Compound, Symmetry, Case, Theory, Remark, Result
a vacancy of Pt beside a vacancy of Se in free-standing monolayer 1T-PtSe2, -, -, hybrid DFT (HSE06), such values missed their lab check, (+/0) donor level above the valence band 0.33 eV; (+/0) donor level below the conduction band 1.65 eV; vacuum-aligned ε(+1/0) -5.81 eV; (0/-) acceptor level above the valence band 1.54 eV; (0/-) acceptor level below the conduction band 0.44 eV; vacuum-aligned ε(0/-1) -4.59 eV
Ta3N5, Cmcm, "B incorporated on the N sublattice (B_N), on the 4c site with 4 Ta neighbours at a mean 2.14 Å", DD-RSH-CAM, an unsure finite-size correction, (6+/5+) transition level above the valence band 1.35 eV; (6+/5+) transition level below the conduction band 0.95 eV
trigonal Te, -, Al in an interstitial position (Al_i), r2SCAN+rVV10 with HSE06 band edges, "an unsure finite-size correction; a charge may not be stable; a lower state may be missing; spin-orbit coupling matters here, and is left out; this method missed its lab check", (3+/+) transition level above the valence band 0.25 eV; (3+/+) transition level below the conduction band 0.36 eV
zinc blende CdS, F-43m, P incorporated on the Cd sublattice (P_Cd), r2SCAN with HSE06 band edges, an unsure finite-size correction, (3+/+) transition level above the valence band 0.89 eV; (3+/+) transition level below the conduction band 1.22 eV
Ru_i in a-SiCN:H ([H] = 39 at.%), -, mean over cells' lowest sites, PBEsol on r2SCAN geometries, not checked against measurements; the glass is a bond-switching model; charge or spin leaves the guest in some cells; an electronic state is unsure; inside a band, (3+/2+) triple donor level above the valence band -1.24 eV
substitutional defect W_S in an unsupported 2H-WS2 sheet one monolayer thick, -, -, rev-vdW-DF2, such values missed their lab check, (+/0) donor level above the valence band 0.60 eV; (+/0) donor level below the conduction band 1.27 eV; vacuum-aligned ε(+1/0) -5.33 eV; (0/-) acceptor level above the valence band 1.72 eV; (0/-) acceptor level below the conduction band 0.15 eV; vacuum-aligned ε(0/-1) -4.21 eV
sapphire (Al2O3), -, "Mo incorporated on the Al sublattice (Mo_Al), in its lowest form at each charge", DFT (r2SCAN), not checked against measurements, (0/-) acceptor level above the valence band 5.98 eV; pressure coefficient of the (0/-1) transition level relative to the valence band maximum 11 meV/GPa; pressure coefficient of E_C − ε(0/-1) 39 meV/GPa
C-type Y2O3, -, "Au incorporated on the Y sublattice (Au_Y), on the 24d site with 6 O neighbours at a mean 2.28 Å", hybrid DFT (HSE06), "spin-orbit coupling matters here, and is left out; less sure for a partly filled d or f shell; a charge may not be stable; the carriers may be the host's own; the host's gap may be too narrow", (2+/+) double donor level above the valence band 1.00 eV; (2+/+) double donor level below the conduction band 4.66 eV